At the optB88-vdW//rev-vdW-DF2 level, the reaction cyclo[C(C(CH3)2)CHCHC(CH3)CHCH]* → cyclo[C(C(CH2)(CH3))CHCHC(CH3)CHCH]* + H* on Ru(0001) (remark: the same calculation in rev-vdW-DF2 missed its lab check) shows an intrinsic activation energy of the surface step, from the adsorbed reactant of 0.73 eV. According to PBEsol ΔSCF on r2SCAN+rVV10 geometries, an N atom (bonded to 2 C) of intact adsorbed 1,2,4-triazole on amorphous HfO2 with 6.7 OH per nm² (coverage 0.84 per nm²) (remark: its lab check passed, but had no case like this; one small patch, and a learned potential made the glass) has an EB(N 1s) (adsorbate-free surface E_vac = 0, calibrated to one experimental line) of 404.18 eV.